DFT results

1. third transition state in the aqueous cleavage of the Si-Si bond of Si(OSiH3)(SiH3)(OH)-SiH3 (a cluster model of silicon with oxygen) by water, 3 further explicit waters, in pure water, associative path; at this point: H transfer: B3LYP-D4/C-PCM Si-Si distance (bond to the leaving group) 4.064 Å, magnitude of the imaginary frequency 887 cm-1
2. wurtzite ZnO (P63mc), Cr on Zn's site, charge +2, spin 1, about C3v symmetry, nucleus: Cr with 4 O at 1.78 to 1.79 Å, part of the defect and with the most spin: PBEsol on HSE06 geometries (remark: not checked against measurements) quadrupole coupling eQVzz/h of ⁵³Cr -0.58 MHz
3. Si2N2O (Cmc21), Sn migration by the interstitial mechanism, path: the lowest for long-range travel along one line, charge 0: PBEsol (remark: not checked against measurements) migration barrier 1.08 eV, migration volume (positive if pressure raises the barrier) 11.7 Å³, slope of the migration barrier with tensile biaxial strain in the (001) plane -134 meV/%, slope of the migration barrier with tensile strain under uniaxial stress along [100] 38 meV/%
4. gas-phase protolysis Ir(EtCp)(cod) + N2H4 → Ir(NH2NH)(cod) + EtCpH, EtCpH: 1-ethylcyclopentadiene, cod: 1,5-cyclooctadiene: r2SCAN-D4//ωB97X-D3(BJ) (remark: the same calculation in ωB97M-V missed its lab check on activation energies; the saddle lies below the separated products) activation enthalpy at 298 K (from separated reactants, singlet path) 82.4 kJ/mol
5. the reaction CH3C(C)CC(CH)CH2* + O* → CH2C(C)CC(CH)CH2* + OH* on Ru(10-15): rev-vdW-DF2 C-H distance in the transition state (breaking bond) 1.44 Å, H-O distance in the transition state (forming bond) 1.33 Å, magnitude of the transition state's imaginary frequency (rigid slab) 1563 cm-1, net Bader charge on the adsorbate in the transition state -2.08 e, zero-point correction to the forward barrier -0.16 eV
6. amorphous In-Ga-Zn oxide (In:Ga:Zn = 1:1:2), In atom (bonded to 5 O; 3.79 Å from the defect) at interstitial H (charge +1; as a hydroxyl; nearest metals In at 2.5 Å, In at 2.6 Å, Zn at 2.7 Å, In at 2.8 Å and Zn at 2.8 Å): LAK on r2SCAN geometries (remark: such values missed their lab check, which had only other elements; a learned potential made the glass) quadrupole coupling C_Q of ¹¹⁵In 98 MHz
7. neutral H atom interacting with a neutral O atom in vacuum, lowest electronic state found, unrestricted calculation: scalar-relativistic r2SCAN expectation value of S² (0.6 Å apart) 0.75, expectation value of S² (0.7 Å apart) 0.75, expectation value of S² (0.8 Å apart) 0.75
8. Pd5HgAs (P4/mmm), structure optimized with r2SCAN: r2SCAN + spin-orbit coupling mean Fermi velocity 6.98 ×10⁵ m/s
9. reaction Ti(Cp)* → Ti(cyclo[CCHCHCHCH])* + H* on Al-terminated Al3Ti(110): rev-vdW-DF2 C-H distance in the transition state (breaking bond) 1.62 Å, magnitude of the transition state's imaginary frequency (rigid slab) 1203 cm-1, net Bader charge on the adsorbate in the transition state -0.53 e, zero-point correction to the forward barrier -0.20 eV
10. amorphous phase of In-Ga-Zn-O with 2:1:1 cation stoichiometry, metal with the most spin at an O vacancy (charge +1): HSE06 on r2SCAN geometries (remark: not checked against measurements; a learned potential made the glass; this method's Ga and In couplings were 30 to 70% too small in two measured radicals; the isotropic part lacks core polarization; such forms are almost never the stable ones; some sites may ionize in a larger cell) isotropic ⁶⁹Ga hyperfine coupling (mean over 5 sites where that is Ga) 1679 MHz, isotropic ⁶⁹Ga hyperfine coupling (lowest of 5 sites where that is Ga) 613 MHz, isotropic ⁶⁹Ga hyperfine coupling (highest of 5 sites where that is Ga) 2304 MHz, scatter (1σ) of the isotropic ⁶⁹Ga hyperfine coupling (over 5 sites where that is Ga) 633 MHz
11. one Cs atom on free-standing graphene with a 21.8° tilt boundary of pentagons and heptagons, where it lands: r2SCAN+rVV10 Bader charge of Cs 0.90 e, shortest Cs-C distance 3.11 Å
12. gaseous Si3Cl8, name: octachlorotrisilane: binary-encounter-Bethe (BEB) theory on Hartree-Fock orbitals with an ωB97M-V threshold (remark: not checked against measurements) electron-impact ionization rate coefficient (Maxwellian electrons, kT = 2 eV) 3.9e-16 m³/s, electron-impact ionization rate coefficient (Maxwellian electrons, kT = 3 eV) 4.1e-15 m³/s, electron-impact ionization rate coefficient (Maxwellian electrons, kT = 5 eV) 3.3e-14 m³/s, electron-impact ionization rate coefficient (Maxwellian electrons, kT = 10 eV) 2e-13 m³/s
13. amorphous HfO2 surface with an OH density of 6.7 nm⁻², bis(ethylcyclopentadienyl)ruthenium adsorbed on a full inhibitor layer of trimethoxy(propyl)silane (bound by Si(nPr)(OMe)3 + H* → SiC5H13O2* + CH4O; 2.5 per nm²), less one molecule per cell,, surface cell area 1.19 nm²: HSE06-D3(BJ)//r2SCAN+rVV10 (remark: not checked against measurements; one patch of a glass that a learned potential made) molecular adsorption energy (negative if bound) -1.13 eV
14. gaseous W(NtBu)2(NMe2), name: bis(tert-butylimido)(dimethylamido)tungsten: ωB97M-V//ωB97X-D3(BJ) change in the cation's energy on relaxing from the neutral's geometry -0.55 eV, change in the anion's energy on relaxing from the neutral's geometry -0.16 eV
15. amorphous Ga-Zn oxide (Ga:Zn = 1:5), Zn atom (neighbours O at 1.95, 1.95, 2.03 and 2.06 Å; nearest metal Ga at 2.72 Å; 4.51 Å from the defect) at interstitial H (charge 0; as H on metal; nearest metals Zn at 1.7 Å, Zn at 1.8 Å, Zn at 3.0 Å, Zn at 3.2 Å and Zn at 3.3 Å): HSE06 on r2SCAN geometries (remark: a learned potential made the glass; the isotropic part lacks core polarization; this form is never the stable one in HSE06) isotropic ⁶⁷Zn hyperfine coupling -4.6 MHz, principal ⁶⁷Zn hyperfine value (smallest in size) -4.0 MHz, principal ⁶⁷Zn hyperfine value (middle in size) -4.8 MHz, principal ⁶⁷Zn hyperfine value (largest in size) -4.9 MHz
16. surface dissociation step CH3CH2CH2C* + * → CH3CH2CHC* + H* on Al/Ni-terminated NiAl(110): rev-vdW-DF2 (remark: not checked against measurements) reaction energy (each species adsorbed separately) 0.13 eV